Simulation summary

r²SCAN+rVV10 gives Ba4BiClTe2 in I4/mmm an electron effective mass for density of states calculations of 0.76 m_0, an effective conduction band density of states (300 K) of 1.6e+19 per cm³, an energy difference between the first and second conduction bands of 0.00 eV, an effective mass of a hole (m*_h) of 0.41 m_0, a m_h* (DOS) of 0.67 m_0 and a hole effective density of states (Nv) at 300 K of 1.4e+19 per cm³. r2SCAN predicts that dilead silicate in P-1 has an electron effective mass for density of states calculations of 0.83 m_0, an effective conduction band density of states (300 K) of 1.9e+19 per cm³, an energy difference between the first and second conduction bands of 0.01 eV, an effective mass of a hole (m*_h) of 1.8 m_0, a m_h* (DOS) of 2.2 m_0 and a hole effective density of states (Nv) at 300 K of 8.1e+19 per cm³. r²SCAN+U predicts that NaO2V in C2/m has an electron effective mass for density of states calculations of 3.2 m_0, an effective conduction band density of states (300 K) of 1.4e+20 per cm³, a spacing of the two lowest conduction bands in the spin channel of the CBM of 1.11 eV, an effective mass of a hole (m*_h) of 3.1 m_0, a m_h* (DOS) of 6.7 m_0 and a hole effective density of states (Nv) at 300 K of 4.4e+20 per cm³. r²SCAN+rVV10 predicts that Cl5CuFr2 in I4mm has an electron effective mass for density of states calculations of 9.8 m_0, an effective conduction band density of states (300 K) of 7.7e+20 per cm³, an energy difference between the first and second conduction bands of 4.42 eV, an effective mass of a hole (m*_h) of 2.4 m_0, a m_h* (DOS) of 2.5 m_0 and a hole effective density of states (Nv) at 300 K of 9.7e+19 per cm³. r²SCAN+rVV10 predicts that Br5InTl2 in I4mm has an electron effective mass for density of states calculations of 0.53 m_0, an effective conduction band density of states (300 K) of 9.8e+18 per cm³, an energy difference between the first and second conduction bands of 2.05 eV, an effective mass of a hole (m*_h) of 2.7 m_0, a m_h* (DOS) of 8.4 m_0 and a hole effective density of states (Nv) at 300 K of 6.1e+20 per cm³. r2SCAN gives Ba4Pu3O10 in I4/mmm an electron effective mass for density of states calculations of 4.9 m_0, an effective conduction band density of states (300 K) of 2.7e+20 per cm³, a spacing of the two lowest conduction bands in the spin channel of the CBM of 0.00 eV, a m_h* (DOS) of 36 m_0, a hole effective density of states (Nv) at 300 K of 5.3e+21 per cm³ and a valence-band separation E_v1 − E_v2 within the VBM spin channel of 0.00 eV. r2SCAN gives Ac2HNTe in I-4m2 an electron effective mass for density of states calculations of 0.60 m_0, an effective conduction band density of states (300 K) of 1.2e+19 per cm³, an energy difference between the first and second conduction bands of 1.66 eV, an effective mass of a hole (m*_h) of 1.1 m_0, a m_h* (DOS) of 2.5 m_0 and a hole effective density of states (Nv) at 300 K of 1e+20 per cm³. r2SCAN gives GaK2NaO3 in Cmme an electron effective mass for density of states calculations of 0.39 m_0, an effective conduction band density of states (300 K) of 6e+18 per cm³, an energy difference between the first and second conduction bands of 2.42 eV, an effective mass of a hole (m*_h) of 4.7 m_0, a m_h* (DOS) of 4.9 m_0 and a hole effective density of states (Nv) at 300 K of 2.7e+20 per cm³. r2SCAN predicts that Na2[B(OH)4]Cl in P4/nmm has an electron effective mass for density of states calculations of 0.50 m_0, an effective conduction band density of states (300 K) of 8.8e+18 per cm³, an energy difference between the first and second conduction bands of 1.25 eV, an effective mass of a hole (m*_h) of 5.0 m_0, a m_h* (DOS) of 6.7 m_0 and a hole effective density of states (Nv) at 300 K of 4.4e+20 per cm³. r²SCAN+rVV10 predicts that Rb2NiTiS4 in P-1 has an electron effective mass for density of states calculations of 14 m_0, an effective conduction band density of states (300 K) of 1.3e+21 per cm³, a spacing of the two lowest conduction bands in the spin channel of the CBM of 0.00 eV, a ΔE from CBM to opposite-spin CBM of 0.01 eV, an effective mass of a hole (m*_h) of 23 m_0 and a m_h* (DOS) of 11 m_0. r2SCAN predicts that NaNpF5 in C2/c has an electron effective mass for density of states calculations of 17 m_0, an effective conduction band density of states (300 K) of 1.7e+21 per cm³, a spacing of the two lowest conduction bands in the spin channel of the CBM of 0.00 eV, a ΔE from CBM to opposite-spin CBM of 0.30 eV, a m_h* (DOS) of 28 m_0 and a hole effective density of states (Nv) at 300 K of 3.6e+21 per cm³. r²SCAN+rVV10 predicts that CsAuP2S7 in C2/c has an electron effective mass for density of states calculations of 2.5 m_0, an effective conduction band density of states (300 K) of 9.8e+19 per cm³, an energy difference between the first and second conduction bands of 0.00 eV, an effective mass of a hole (m*_h) of 6.3 m_0, a m_h* (DOS) of 9.5 m_0 and a hole effective density of states (Nv) at 300 K of 7.3e+20 per cm³. r²SCAN+U gives Cu3Fe4O24P6 in P-1 an electron effective mass for density of states calculations of 10 m_0, an effective conduction band density of states (300 K) of 8.4e+20 per cm³, a spacing of the two lowest conduction bands in the spin channel of the CBM of 0.41 eV, an effective mass of a hole (m*_h) of 32 m_0, a m_h* (DOS) of 9.7 m_0 and a hole effective density of states (Nv) at 300 K of 7.6e+20 per cm³. r²SCAN+rVV10 gives Cs2KBi in P63/mmc an electron effective mass for density of states calculations of 0.16 m_0, an effective conduction band density of states (300 K) of 1.6e+18 per cm³, an energy difference between the first and second conduction bands of 1.69 eV, an effective mass of a hole (m*_h) of 1.8 m_0, a m_h* (DOS) of 4.0 m_0 and a hole effective density of states (Nv) at 300 K of 2e+20 per cm³. r2SCAN predicts that Al2O7PbSb2 in R32 has an electron effective mass for density of states calculations of 3.5 m_0, an effective conduction band density of states (300 K) of 1.6e+20 per cm³, an energy difference between the first and second conduction bands of 1.00 eV, an effective mass of a hole (m*_h) of 0.97 m_0, a m_h* (DOS) of 0.95 m_0 and a hole effective density of states (Nv) at 300 K of 2.3e+19 per cm³. r²SCAN+rVV10 predicts that Sr(OH)Cl·2H2O in P4/nmm has an electron effective mass for density of states calculations of 0.46 m_0, an effective conduction band density of states (300 K) of 8e+18 per cm³, an energy difference between the first and second conduction bands of 0.63 eV, an effective mass of a hole (m*_h) of 8.5 m_0, a m_h* (DOS) of 11 m_0 and a hole effective density of states (Nv) at 300 K of 8.7e+20 per cm³.